With vdW-DF2, we obtain for Sr_La^0 in trigonal As2 Cu2 La1 Sr1 (space group P-3m1, no. 164) (24-atom cell) a density of states within about 0.4 eV of the Fermi energy of 0.339 states/eV per atom.

With HSE06, we obtain for dittmarite-type KH2NiPO5 a lattice constant a of 5.562 Å, a b of 8.286 Å, a cell parameter along the c axis of 4.735 Å, a density ρ of 3.208 g/cm^3, an average distance from each atom to its closest neighbor of 1.530 Å and a shortest interatomic distance of 0.974 Å.

Calculations on the (110) tetragonal ordered BeSe0.5Te0.5 surface (space group I-42d, no. 122) (11.4 Å film) with HSE03 yield a calculated band gap of 2.58 eV.

Calculations on Br_S (site 3 of 4) in trigonal ordered SnS1.6Se0.4 (space group P-3m1, no. 164) (1 in 24) with BEEF-vdW (remark: doubtful: the moment doesn't fit the electron count, so bands are partly filled on this k-mesh) yield a cell spin magnetic moment of 0.505 Bohr magnetons and a maximum local spin moment of 0.045 Bohr magnetons.

Calculations on monoclinic N9 W8 Zn1 (space group Cc, no. 9) (middle pair) with r2SCAN (remark: doubtful: the cell, or its vacuum, may be too small for this result) yield a pair binding energy (negative = bound) of 0.289 eV.

Calculations on Ba4Zn2PNAs2 (space group Pm) with PBEsol+D3(BJ) yield a formation energy from the elements of -0.92 eV/atom.

Calculations on monoclinic ordered In0.1Ga0.7Al0.2As0.2Sb0.8 (space group Pm, no. 6) with N12 yield a calculated band gap of 0.00 eV.

With vdW-DF3-opt1, we obtain for Pb_i^0 in tetragonal Ge3 Pb1 (space group P-4m2, no. 115) (32-atom cell, Ge-rich) (remark: doubtful: it includes the strain energy of another functional's geometry) an E_form of 0.35 eV.